Calculated properties

With optB88-vdW//r2SCAN+rVV10, we obtain for the reaction O-H* + HfCpCl3 → O-HfCl3* + CpH (HfCpCl3 = trichloro(cyclopentadienyl)hafnium) on OH- and NH-terminated β-Si3N4(0001) (6.0 OH/nm², 6.0 NH/nm²) (A = 1.50 nm² per cell) (remark: r2SCAN+rVV10 missed its lab check on barriers; the slab has a lower form) an E_TS relative to the separated reactants of 0.41 eV.

With optB88-vdW//r2SCAN+rVV10, we obtain for the reaction [S]* + SiH2I2 → I* + [S]SiH2I* at a full inhibitor layer of butanethiol (bound by BuSH → C4H9* + S* + ½ H2; 2.7 per nm²) on bare W(110) slab (A = 1.48 nm² per cell) (remark: not checked against measurements) an E_TS relative to the separated reactants of -0.19 eV, a barrier height measured from the adsorbed state of 0.53 eV, a reaction energy to the adsorbed products, relative to the separated reactants of -0.57 eV and an overall energy change of reaction from isolated reactants to isolated products of 3.07 eV.

Calculations on the reaction Si2H6 → SiH2(SiH3)* + H* on a-Al2O3 with an OH site density of 7.2 sites/nm² (A = 1.11 nm² per cell) with optB88-vdW//r2SCAN+rVV10 (remark: r2SCAN+rVV10 missed its lab check on barriers; a lower path may exist; one patch of a glass that a learned potential made; the saddle may be that of another motion; the slab has a lower form) yield an E_TS relative to the separated reactants of 0.79 eV.

With rev-vdW-DF2//r2SCAN+rVV10, we obtain for the reaction O-H* + MoO2Cl2 → O-MoO2Cl* + HCl at a full inhibitor layer of 1,3-dimethylimidazol-2-ylidene (bound by IMe + H* → C5H9N2*; 0.7 per nm²) on a-SiO2 with an OH site density of 4.1 sites/nm² (A = 1.45 nm² per cell) (remark: not checked against measurements; one patch of a glass that a learned potential made; the slab has a lower form) an E_TS relative to the separated reactants of -0.04 eV, a barrier height measured from the adsorbed state of 1.22 eV and a reaction energy to the adsorbed products, relative to the separated reactants of -0.18 eV.

Calculations on the reaction Mo(C6H6)2 → C12H11Mo* + H* (by C-H scission, on the surface's metal atoms) at a full inhibitor layer of butanethiol (bound by BuSH → C4H9S* + ½ H2; 5.6 per nm²) on clean TiN(100) (A = 1.78 nm² per cell) with r2SCAN+rVV10 (remark: not checked against measurements; a structure isn't fully relaxed; from a constrained structure, not a true saddle; the inhibitors move aside, over an unknown barrier; the reference layer relaxed to a lower form) yield an E_TS relative to the separated reactants of 6.65 eV and a TS energy on the inhibited surface relative to that on the uninhibited surface, each at its best site of 6.32 eV.

Calculations on the reaction Mo(NtBu)2(NMe2)2 → Mo(NtBu)2(NMe2)* + NMe2* (Mo(NtBu)2(NMe2)2 = bis(tert-butylimido)bis(dimethylamido)molybdenum) at a full inhibitor layer of 3-hexyne (bound by hexyne → C6H9* + ½ H2; 3.3 per nm²), less one molecule per cell, on bare Mo(110) slab (A = 1.54 nm² per cell) with optB88-vdW//r2SCAN+rVV10 (remark: not checked against measurements; from a constrained structure, not a true saddle) yield an E_TS relative to the separated reactants of 2.09 eV, a barrier height measured from the adsorbed state of 3.26 eV and a TS energy on the inhibited surface relative to that on the uninhibited surface, each at its best site of 6.12 eV.

With rev-vdW-DF2 on r2SCAN+rVV10 geometries, we obtain for the reaction Si-O + H2O → Si-OH + H-O of one molecule with one Si-O bond in amorphous silicon oxycarbide with 9% C and no H (modelled as Si42C10O64) (mean over 3 typical bonds) (remark: barely checked against measurements; the glass is a bond-switching model; probably about 0.2 eV too low, to judge by coupled cluster on molecules; at some sites the attacked bond doesn't fully break) a saddle-point energy (isolated molecule + pristine glass taken as zero) of 1.50 eV.

Calculations on the reaction HfCpCl3 → Hf(C5H5)Cl2* + Cl* (HfCpCl3 = trichloro(cyclopentadienyl)hafnium) on bare Ru(0001) slab (A = 1.01 nm² per cell) with RPBE//r2SCAN+rVV10 (remark: r2SCAN+rVV10 missed its lab check on barriers) yield an E_TS relative to the separated reactants of -0.08 eV.

With r2SCAN+rVV10, we obtain for the reaction Hf(NMe2)4 → C8H23HfN4* + H* (by C-H scission; Hf(NMe2)4 = tetrakis(dimethylamido)hafnium) at a full inhibitor layer of ethanol (bound by EtOH → C2H5O* + ½ H2; 5.4 per nm²) on bare Co(0001) slab (A = 1.47 nm² per cell) (remark: not checked against measurements; an unconfirmed saddle; the inhibitors move aside, over an unknown barrier) an E_TS relative to the separated reactants of 1.06 eV and a barrier height measured from the adsorbed state of 1.73 eV.

With rev-vdW-DF2 on r2SCAN+rVV10 geometries, we obtain for the reaction Si-O + H2O → Si-OH + H-O of one molecule with one Si-O bond in Y2Si2O7 with an amorphous structure (one site chosen for a low-lying TS, bond length 1.62 Å, attacked Si neighbors: 4 O, leaving O neighbors: 1 Si + 2 Y, angles to the bond: 94°, 126°) (remark: barely checked against measurements; a learned potential made the glass; other bonds change too; probably about 0.2 eV too low, to judge by coupled cluster on molecules; the search is unsure in glasses with a metal; the attacked bond doesn't fully break) a saddle-point energy (isolated molecule + pristine glass taken as zero) of 0.34 eV.

Calculations on the reaction [C4H9S]* + Ru(tmm)(CO)3 → [C4H9S]Ru(tmm)(CO)2* + CO (Ru(tmm)(CO)3 = tricarbonyl(trimethylenemethane)ruthenium) at a full inhibitor layer of butanethiol (bound by BuSH + OH* → C4H9S* + H2O; 3.0 per nm²) on hydroxylated ZrO2(-111) in the monoclinic phase, with 4.5 bridging OH/nm² (A = 1.33 nm² per cell) with HSE06-D3(BJ)//r2SCAN+rVV10 (remark: not checked against measurements; an unconfirmed saddle) yield an E_TS relative to the separated reactants of 0.98 eV and a barrier height measured from the adsorbed state of 1.88 eV.

With rev-vdW-DF2 on r2SCAN+rVV10 geometries, we obtain for the reaction Si-N + H2O → Si-OH + H-N of one molecule with one Si-N bond in hydrogenated amorphous silicon nitride (a-SiN:H, 20 at.% H, Si44N62H26 supercell) (at a typical 1.71 Å bond making Si–N–Si angles of 111° and 131°, target Si bonded to 4 N, leaving N to 3 Si) (remark: barely checked against measurements; the glass is a bond-switching model; other bonds change too; probably about 0.2 eV too low, to judge by coupled cluster on molecules; the attacked bond doesn't fully break) a saddle-point energy (isolated molecule + pristine glass taken as zero) of 1.97 eV and an activation energy relative to the molecule's lowest-energy state next to the bond of 1.45 eV.